Simulation summary

1. orthorhombic Ag3Sn, (100)-oriented surface, slab: large: RPBE sulfur adsorption energy calculated with the RPBE functional -0.09 eV
2. Sr5GdYAl(BO3)6 [P1, #1]: r2SCAN bulk modulus B 73 GPa
3. Zn8In3Ga5O20 [P1]: r2SCAN magnetic moment 0.00 μB per atom
4. CaTb6PtI12 [R-3, #148]: r2SCAN+rVV10 (remark: 4f levels left out) calculated E_gap 0.81 eV
5. Ca5CuO6 [C2/m, #12]: r2SCAN+U+rVV10 magnetic moment 0.00 μB per atom
6. Ti4SiB7 [P-3m1]: r2SCAN E_form -0.99 eV/atom
7. Nb2S3 [Pnma, #62]: r2SCAN maximum local moment m_max 0.81 μ_B, μ_0M 0.00 T, absolute value of the spin polarization at E_F 0.00 %, energy gain of the FM state over the most stable alternative spin configuration -88 meV per magnetic atom
8. BaSrTe2 [P4/mmm, #123], (113)-oriented surface: r2SCAN+rVV10 surface formation energy 0.56 J m⁻²
9. ScIn2GaO6 [Pna2_1, #33], (112)-oriented surface: r2SCAN surface formation energy 1.32 J m⁻²
10. W3TeS5 [Pnma, #62]: HSE06 calculated direct band gap 2.09 eV, calculated fundamental gap including spin–orbit effects 1.66 eV
11. CuTiO3 [Imm2, #44], (121)-oriented surface: r2SCAN+U (remark: may be polar) surface formation energy 1.10 J m⁻²
12. MgRh2Ga [P63/mmc], (10-13) surface: r2SCAN surface formation energy 1.48 J m⁻²